First-principles data

[transition-state theory on HSE06-D3(BJ)//r2SCAN+rVV10] (101)-oriented α-cristobalite SiO2 with 4.9 single surface silanol groups per square nanometer, etch step (*O)2SiCl2 + HCl(g) → (*O)SiCl3 + *OH (HCl breaking the Si-O back bond; once the site has reacted with 1 HCl), simulation cell of 1.63 nm² (remark: r2SCAN+rVV10 missed its lab check on barriers): log10 of the elementary-step rate per free surface site in s⁻¹ from the gas at p = 1 Torr and T = 25 °C = -22.2, log10 of the elementary-step rate per free surface site in s⁻¹ from the gas at p = 1 Torr and T = 250 °C = -11.8, log10 of the elementary-step rate per free surface site in s⁻¹ from the gas at p = 1 Torr and T = 600 °C = -6.3, log10 k (k in s⁻¹, reaction from the adsorbed state, 25 °C) = -18.8, log10 k (k in s⁻¹, reaction from the adsorbed state, 250 °C) = -5.6, log10 k (k in s⁻¹, reaction from the adsorbed state, 600 °C) = 1.4
[r2SCAN+rVV10//rev-vdW-DF2] MoO2Br2 adsorbed on Mo(321) precovered with 7.2 CH3 per nm², 1.11 nm² cell (remark: the same calculation in rev-vdW-DF2 missed its lab check on clean surfaces; the layer rearranges into a higher form than its reference, and a lower one may exist; an adsorbed state may be short-lived; it may split as it lands; the search may have missed a lower arrangement of the layer): shift in adsorption energy vs. the clean surface (positive if weaker) = 2.96 eV